gas-phase dissociation ScCl2(NMe2)⁻ → ScCl2⁻ + NMe2 by ωB97M-V//ωB97X-D3(BJ) (remark: not checked against measurements) => 0 K dissociation energy 3.38 eV
the gas-phase dissociation CrCp(OH)⁺ → CrCp⁺ + OH by ωB97M-V//ωB97X-D3(BJ) (remark: not checked against measurements) => 0 K dissociation energy 4.15 eV